Calculated properties

anatase TiO2 supercell of 8 formula units with 1 Ti replaced by Be and 2 H added interstitially, lowest arrangement found, stress-free, space group P1, the ideal anatase cell's axes a ≤ b
functional: GGA-PBEsol
remark: the same calculation in r2SCAN+rVV10 missed its lab check
soft phonon frequency for polarization along a: 232 cm^-1
frequency of the soft mode polarized along b: 146 cm^-1
wavenumber of the soft transverse optical phonon polarised along c: 277 cm^-1
soft-mode dielectric strength normalised to the sum over all polar phonons (E ∥ a): 0.11
relative weight of the soft mode in the phonon part of the permittivity (E ∥ b): 0.11
soft-mode share of the c-axis lattice permittivity: 0.18

gas-phase dissociative ionization e⁻ + AlBr3(NCMe) → AlBr2(NCMe) + Br⁺ + 2 e⁻, NCMe: acetonitrile
functional: ωB97M-V//ωB97X-D3(BJ)
remark: not checked against measurements
0 K thermochemical limit for the reaction: 16.27 eV

4H-silicon carbide, fluorine incorporated on the carbon sublattice next to phosphorus incorporated on the carbon sublattice, 4H polytype, charge 0, on the C site with 4 Si at 1.89 Å
functional: r²SCAN
remark: such values missed their lab check
C 1s BE shift vs. defect-free bulk in the initial-state approximation (single atom 3.9 Å from the defect centre, higher-valued of 2 environments at this distance): 0.17 eV
initial-state ΔBE(C 1s) vs. defect-free crystal (single atom at r = 4.1 Å from defect center): -0.24 eV
initial-state C 1s BE shift vs. pristine bulk (one atom at 4.4 Å from the defect center, lower-valued of 2 distinct environments there): -0.23 eV
C 1s BE shift vs. defect-free bulk in the initial-state approximation (single atom 4.4 Å from the defect centre, higher-valued of 2 environments at this distance): 0.26 eV
initial-state ΔBE(C 1s) vs. defect-free crystal (single atom at r = 4.9 Å from defect center): 0.31 eV

a-InGaZnO4 cooled at a rate of 270 × 10¹² K/s, metal atom (of those within 4 Å) whose 1s level changes most at interstitial H (charge +1)
functional: HSE06 ΔSCF on r2SCAN geometries
remark: not checked against measurements; a learned potential made the glass; without the cell's charged background, about 0.2 eV higher per unit of positive charge; some sites include a lasting rearrangement of the glass
Ga 2p core-level shift (CLS) averaged over 12 Ga sites and referenced to the mean Ga binding energy in the defect-free film: 0.34 eV
lowest Ga 2p binding energy shift among 12 Ga sites with respect to the Ga average in the defect-free film: -0.12 eV
XPS binding-energy shift of Ga 2p from the gallium average in the defect-free film (highest value among 12 sites where the probed atom is Ga): 0.65 eV
average Ga 2p binding energy shift of the 9 Ga atoms coordinated by 4 O, with respect to the Ga average in the defect-free film: 0.38 eV
average Ga 2p binding energy shift of the 3 Ga atoms coordinated by 5 O, with respect to the Ga average in the defect-free film: 0.22 eV
In 3d core-level shift (CLS) averaged over 8 In sites and referenced to the mean In binding energy in the defect-free film: 0.27 eV

h-BN on monolayer WSe2, B atom (bonded to 3 N at 1.44 Å; 5.1 Å into the h-BN from the interface) in a stack
functional: HSE06 ΔSCF on HSE06+D3(BJ) geometries
remark: atoms' shifts narrowly missed their lab check; one small model of the interface
core-level B 1s binding-energy shift (relative to the mean line inside the h-BN): 0.00 eV

single gas-phase pair of neutral I and Tl atoms, lowest electronic state found, relative to the separate atoms
functional: scalar-relativistic r2SCAN
remark: not checked against measurements; lacks spin-orbit coupling, which matters here
energy relative to the separated atoms at R = 1.2 Å: 154.6 eV
energy relative to the separated atoms at R = 1.3 Å: 101.4 eV
energy relative to the separated atoms at R = 1.4 Å: 67.10 eV
energy relative to the separated atoms at R = 1.5 Å: 44.55 eV
energy relative to the separated atoms at R = 1.6 Å: 29.41 eV
energy relative to the separated atoms at R = 1.8 Å: 11.96 eV

bare W(110), reaction MoF6 → MoF5* + F* at a full inhibitor layer of 3-hexyne (bound by hexyne → C6H9* + ½ H2; 3.4 per nm²), 1.48 nm² cell
functional: r2SCAN+rVV10
remark: not checked against measurements; a product has no bond to the surface, and might desorb
reaction energy before product desorption, relative to the separated reactants: -1.49 eV

body-centred cubic molybdenum (211) surface carrying one hydrogen adatom per surface cell, 146 Å² surface cell
functional: r²SCAN
mean Mo-H bond length between added atoms and substrate: 1.89 Å

alpha-silicon nitride (P31c), lithium incorporated on the silicon sublattice, on the 6c site with 4 N neighbours at a mean 1.74 Å, in the growth that favours it most, with chemical potentials relative to the elements of -1.62 eV for Li and -1.6 eV for Si
functional: r2SCAN with HSE06 band edges + a polaron self-interaction correction
remark: not checked against measurements
defect formation energy at the valence band maximum (q = -2): 10.47 eV

Sc-substituted polar orthorhombic Hf0.25Zr0.75O2 with Sc on 6.25% of cation sites and 1.56% of the O sites vacant to compensate it, stress-free, one quasi-random Zr23Hf7Sc2O63 cell
functional: DFT-LDA
mean static dielectric constant at fixed strain: 23.6
εa at fixed strain (static, long axis): 20.5
b-axis static k value at fixed strain: 25.1
ε33^S (static, polar axis c): 25.2

alpha-arsenic tritelluride (C2/m), zinc incorporated on the arsenic sublattice, on the 4i site with 6 Te neighbours at a mean 2.88 Å
functional: r2SCAN+rVV10
Bader charge on Zn for defect charge state q = +1: 0.52 e
Bader charge on Zn for defect charge state q = -1: 0.55 e

YIr2Si2 (I4/mmm)
functional: RPBE
remark: not checked against measurements
specific Sharvin conductance, (001) plane: 0.547 ×10¹⁵ S/m²
specific Sharvin conductance, (100) plane: 0.387 ×10¹⁵ S/m²
specific Sharvin conductance, (110) plane: 0.372 ×10¹⁵ S/m²
specific Sharvin conductance, (101) plane: 0.415 ×10¹⁵ S/m²
specific Sharvin conductance, (111) plane: 0.398 ×10¹⁵ S/m²
direction-averaged specific Sharvin conductance: 0.444 ×10¹⁵ S/m²

PH3⁺ + Al⁻ ion-pair channel in gas-phase electron–Al(PH3) collisions
functional: PBE0-D3(BJ)//ωB97X-D3(BJ)
remark: not checked against measurements
0 K thermochemical limit for the reaction: 9.67 eV

amorphous mixed oxide of indium, gallium and zinc in the atomic proportions 1:3:2, Ga atom (bonded to 5 O; to 6 O without the defect; 3.88 Å from the defect) at interstitial H (charge -1; as H on metal; nearest metals In at 1.8 Å, Zn at 2.0 Å, In at 2.8 Å, Ga at 2.9 Å and Zn at 3.2 Å)
functional: r²SCAN
remark: not checked against measurements; a learned potential made the glass; usually not the lowest form at this charge; without the cell's charged background, about 0.2 eV higher per unit of positive charge; with the core hole its sign may differ
initial-state Ga 1s core-level shift (CLS) from the mean Ga binding energy in the defect-free film: -0.45 eV
defect-induced initial-state shift in the Ga 1s binding energy of the same atom: 0.00 eV

gas-phase dissociative electron attachment e⁻ + GaMe(OH) → Ga(OH) + CH3⁻
functional: CCSD(T)//ωB97X-D3(BJ)
remark: not checked against measurements
0 K thermochemical limit for the reaction: 0.81 eV

Mo_3 on TiN(111) with the next N plane completely substituted by NH groups, lowest flat-lying form
functional: r2SCAN+rVV10
remark: an idealized termination
minimum intra-cluster Mo-Mo bond length: 2.74 Å
min. distance to a surface nitrogen atom: 1.95 Å
Q_Bader of the cluster: 2.28 e
Hirshfeld net spin population N↑ − N↓ of the cluster: 0.0 μB
metal–support adhesion energy of the whole cluster, with the free cluster held in its adsorbed shape (positive if bound): 5.82 eV

magnesia (Fm-3m), Mg knock-on, bonded to 6 O, 184-atom cell at 0 K, kicked along [-0.03 0.87 1], 41° from pointing at a bonded neighbour, on a line that passes 0.2 Å from the Mg atom 3.0 Å ahead, one trajectory after a recoil of 39.1 eV
functional: r2SCAN molecular dynamics
remark: may depend on the cell's size, as an interstitial ended nearer an image of its vacancy
number of surviving Mg vacancies: 1
number of surviving O vacancies: 0.00
number of displaced atoms remaining (interstitial, off-site or antisite): 1
number of same-species replacements: 3
final distance of the primary recoil atom from its original lattice site: 2.9 Å

gaseous Al(iPr-amd)3, iPr-amd: N,N'-diisopropylacetamidinato
functional: PBE0-D3(BJ)
smallest Al-N interatomic distance, central atom to ligand: 1.994 Å
longest Al–N coordination distance at the Al center: 2.032 Å
IAO charge on the central Al: 1.04 e
Bader partial charge on the Al centre: 2.52 e

gas-phase dissociation ZnCl2(PMe3) → ZnCl(PMe3) + Cl
functional: PBE0-D3(BJ)//ωB97X-D3(BJ)
remark: not checked against measurements
0 K bond dissociation energy: 4.63 eV

gas-phase reaction CH3CH2OH + Si(OCH3)(OSiH3)3 → Si(OH)(OSiH3)3 + CH3CH2OCH3, second reactant: a molecular model of a methoxy group; surface modeled: silica
functional: PW6B95-D3(BJ)//ωB97X-D3(BJ)
remark: not checked against measurements
enthalpic barrier at 298 K from infinitely separated reactants along the singlet reaction path: 266.5 kJ mol⁻¹

F-covered bixbyite In2O3(111) with 3.4 F atoms per nm², reaction In* + F* + SiI4(g) → InI* + SiFI3(g) at a top In atom (originally bonded to 3 O and 3 F), 1.78 nm² cell
functional: rev-vdW-DF2//r2SCAN+rVV10
remark: not checked against measurements
reaction energy ΔE for taking up the ligand: -1.10 eV

amorphous mixed oxide of indium, gallium and zinc in the atomic proportions 1:1:2, In atom (with a share of the trapped electrons; neighbours O at 2.10, 2.20 and 2.21 Å; nearest metal In at 2.86 Å; 1.7 Å from the defect) at an O vacancy holding one H (charge -1; as H on metal; the missing O was bonded to 1 In, 1 Ga and 2 Zn; nearest metals In at 1.7 Å, In at 2.1 Å, Zn at 2.2 Å, Ga at 2.7 Å and Zn at 3.2 Å)
functional: r²SCAN
remark: not checked against measurements; a learned potential made the glass; metals trap two of the electrons, and in HSE06 such forms are almost never as stable as charge +1; includes a lasting rearrangement of the glass; without the cell's charged background, about 0.2 eV higher per unit of positive charge; with the core hole its sign may differ
initial-state In 1s core-level shift (CLS) from the mean In binding energy in the defect-free film: 0.35 eV
defect-induced initial-state shift in the In 1s binding energy of the same atom: 0.24 eV

bare Cu(111) surface, O atom (bonded to 2 H, and to Cu of the surface) of intact adsorbed H2O, coverage 1.14 per nm²
functional: PBEsol ΔSCF on r2SCAN+rVV10 geometries
remark: not checked against measurements
O 1s binding energy shift relative to O bonded to 2 H in gas-phase H2O, with the work function of the adsorbate-free surface added: -1.88 eV

wurtzite AlN alloyed with Yb at 16.7% of the cation sites, stress-free, one quasi-random Al40Yb8N48 cell
functional: GGA-PBEsol
remark: not checked against measurements
unit-cell edge length a: 3.220 Å
c lattice parameter: 5.055 Å

Si2ON2 (Cmc21), Mo on Si's site, with the pure elements as reservoirs
functional: r2SCAN with HSE06 band edges
remark: not checked against measurements
formation energy ΔEf with the Fermi level at the center of the bandgap: 4.62 eV
favoured charge state with the Fermi energy at the middle of the band gap: 0.00 e

gallium(III) arsenide (F-43m), B_Ga at the (111) extrinsic stacking fault, charge 0
functional: r2SCAN (VASP)
Bader charge on B at the site closest to the fault plane: 0.2 e
distance from B on the site closest to the fault plane to its nearest As neighbor: 2.171 Å
B off-site displacement (site nearest the fault plane): 0.00 Å
Bader charge of B far from the fault: 0.2 e
d_min(B–As) far from the fault: 2.173 Å
off-center displacement of B far from the fault: 0.00 Å

ZrO2 (Pca2₁) doped with Ge at 6.25% of the cation sublattice, (111) film at -2% biaxial strain, one quasi-random Zr30Ge2O64 cell, uniform polarization reversal with oxygen crossing the cation planes, through Pbcm
functional: r²SCAN
remark: the same calculation in r2SCAN+rVV10 missed its lab check; real films switch at far lower fields
intrinsic switching field from the maximum slope of the energy path, forward: 16.6 MV/cm
intrinsic coercive field for backward switching, from the steepest slope of the energy path: 17.6 MV/cm

NH3 adsorbed on hydroxylated monoclinic HfO2(-111), with 2.3 terminal OH and 2.3 bridging OH per nm², coverage 0.76 per nm², intact
functional: r2SCAN+rVV10
Bader net charge on the adsorbed molecule or its fragments: 0.07 e
change in vacuum level on adsorption: -0.46 eV

Zr2Ir (I4/mcm), r2SCAN structure
functional: r2SCAN + SOC + Boltzmann transport with a constant mean free path
remark: not checked against measurements; the lattice has imaginary phonons at 295 K in one or more functionals
orbital contribution to the transverse MR ratio (3-axis avg., B·λ = 100 T·nm): 1.7 %
orbital contribution to the transverse MR ratio (3-axis avg., B·λ = 1000 T·nm): 46 %
orbital Δρ∥/ρ0 averaged over three axes at Bℓ = 100 T·nm: 0.78 %
orbital Δρ∥/ρ0 averaged over three axes at Bℓ = 1000 T·nm: 16 %

amorphous mixed oxide of indium, gallium and zinc in the atomic proportions 2:1:1, Ga atom (bonded to 4 O at 1.83 to 1.87 Å), defect-free, quenched sample 7
functional: r2SCAN with semicore states
remark: such values missed their lab check; a learned potential made the glass; the sign means little, as η is near 1
quadrupole interaction constant C_Q of the ⁷¹Ga nucleus: 8.2 MHz

CCHCHC adsorbed on Ru(0001) precovered with 2.0 CN per nm², 1.02 nm² cell
functional: rev-vdW-DF2
d_min(C–Ru), adsorbate C to surface Ru: 2.00 Å
maximum C-C bond length within the adsorbate: 1.47 Å
intra-adsorbate C–H bond length: 1.09 Å

Si(111) with one H bonded to every outermost Si atom, etch step (*Si)SiCl3 + HCl(g) → *SiH + SiCl4(g) (HCl breaking the last Si-Si back bond; once the site has reacted with 2 HCl), 1.15 nm² cell
functional: HSE06-D3(BJ)//r2SCAN+rVV10
remark: not checked against measurements; other bonds change too
reaction energy from the separated reactants to the adsorbed products, before desorption: -0.72 eV